At the DFT (PBEsol) level, Li2BiNbO6 in R3 shows a theoretical band gap of 1.51 eV.
According to HSE06@PBE, an ultrathin sheet of In2TeSe in Cm (2 ML) has a theoretical band gap of 1.47 eV.
According to HSE06@PBE, Mg3Se2S in Cmc21 has a theoretical band gap of 3.82 eV.
According to PBE+D3(BJ), a tetragonal GeO2(100) slab (d_slab = 8.9 Å) has a theoretical band gap of 2.20 eV. When bulk GeO2 (rutile, P42/mnm) is measured, the band gap is 4.68 eV.
According to DFT (PBEsol), LiYGa4 in P-6m2 has a theoretical band gap of 0.00 eV.
According to DFT (PBEsol), CdZnS2 in P-4m2 has a theoretical band gap of 1.21 eV.
At the HSE06@PBE level, NbS2Cl2 in C2/m shows a theoretical band gap of 2.16 eV. Experiment gives it a band gap of 1.89 eV (single crystal, 298 K, indirect, optical absorption).
At the hybrid DFT (HSE06) level, zinc-blende AlP in F-43m shows a theoretical band gap of 2.29 eV. Experimentally, it has a band gap of 2.52 eV (zincblende, 300 K, indirect).
At the DFT (PBE) level, PdCu5 in C2/m shows a theoretical band gap of 0.00 eV.
According to HSEsol, Pb2HfTiO6 in I4/m has a theoretical band gap of 3.27 eV.
At the hybrid DFT (HSE06) level, a (11-20)-oriented slab of CaAl2Si2 (~8 Å thick, outermost Ca replaced by Mg) shows a theoretical band gap of 0.53 eV.
At the RPBE level, BaPbZrNbO6 in I4/mmm shows a theoretical band gap of 0.00 eV.